Calculated properties

With r2SCAN meta-GGA, we obtain for Sc2Co7NiAl2 [P21] (middle pair) a closest separation of the Ni atom pair of 4.075 Å.